Computed values

Q: What does transition-state theory on rev-vdW-DF2//r²SCAN+rVV10 (no better than guessing on published processes) give for the initial uptake of MoCl5 after the inhibitor trimethoxy(propyl)silane (100 Pa; a layer with a one-molecule gap in each cell wherever it stays) on bare Pt(111) vs. a-SiO2 (4.1 OH/nm²) (precursor at 10 Pa) (remark: this method missed its lab check on sticking probabilities; first steps on ideal surfaces, not a film's selectivity; one patch of a glass that a learned potential made; the limits are for a further step that takes 1 s or no time; the slab has a lower form; this approach missed its lab check on selectivity; uptake on Pt(111) is rough; uptake on SiO2 may be too low)?
A: The lower limit of log10 of the uptake rate on Pt(111) over that on SiO2 (550 °C) is 0.3 and the upper limit of log10 of the uptake rate on Pt(111) over that on SiO2 (550 °C) is 2.8.